When CrVO4 (chromium vanadate) (P2/c) is calculated with r2SCAN+U, the effective mass of electrons is 1.60 m0.
We ran r2SCAN+rVV10 on YBiCl6 (C2) and found that its effective mass of electrons is 6.40 m0.